Compound & Space group & Case & Method & Remark & Work function φ [eV] \\
\hline
WRh3 & Pmmn & (001) surface, 9.5 Å film & DFT-PBEsol & - & 5.07 \\
BaMgCu2 & R-3m, #166 & (11-20) surface plane, film 4.5 angstroms in thickness & DFT-PBEsol & - & 3.06 \\
Hf2ZrCoCu2Al3 & Amm2, #38 & (010) surface plane, film 22.3 angstroms in thickness & HSE12s & - & 3.47 \\
VMo & Fd-3m, #227 & (001) surface plane, film 10.6 angstroms in thickness & DFT-PBEsol & - & 3.81 \\
RuCoNiAl & I-4m2, #119 & (100) surface plane, film 7.2 angstroms in thickness & DFT-r2SCAN & doubtful & 4.50 \\
RhPdAs & - & (10-10)-cut slab, about 11 Å thick, orientation given in the ordered crystal's axes, with platinum in place of the outermost palladium & DFT-PBEsol & - & 5.09 \\
Fe3Al2Si & P6_3/mmc, #194 & (10-10) surface plane, film 8.3 angstroms in thickness & r2SCAN+rVV10 & - & 4.61 \\
BaCa3Pd & P63/mmc & (10-10) surface, 21.1 Å film & optB88-vdW & - & 2.50 \\
BaMgAg & P4/nmm, #129 & (100) surface plane, film 9.4 angstroms in thickness & DFT-r2SCAN & - & 2.74 \\
Ti3V2C5 & C2/m & (010) surface, 8.4 Å film & DFT-r2SCAN & - & 4.18 \\
CaPt2Ga2 & - & (100)-cut slab, approximately 8 Å thick, indexed in the unit cell of the ordered structure & DFT-r2SCAN & - & 3.87 \\
ordered Zr0.8Ti0.2C & I4/mmm, #139 & (110) surface plane, film 4.6 angstroms in thickness & DFT-HSE06 & - & 3.17 \\